| Compound | Space group | Case | Theory | Result |
|---|---|---|---|---|
| ordered Ba0.75Sr0.25MgAg | Amm2, no. 38 | - | DFT-r2SCAN | enthalpy of formation -0.19 eV atom⁻¹ |
| HfVCo4 | F-43m, no. 216 | neutral vanadium-site vacancy, 24-atom cell | DFT-r2SCAN | average DOS within approximately ±0.4 eV of the Fermi level 0.987 states/eV per atom; spin polarization ratio near the Fermi energy -26.84 %; maximum atom-resolved spin moment 1.735 μB |